First-principles data

r2SCAN run on CeNi2B2C [I4/mmm], (112) surface finished: work function Φ = 3.6 eV
r2SCAN run on WO3 [P4/nmm], nonmagnetic calculation finished: theoretical energy band gap = 0.9 eV; vs measured: WO3 (P21/c): band gap = 2.6 eV (bulk)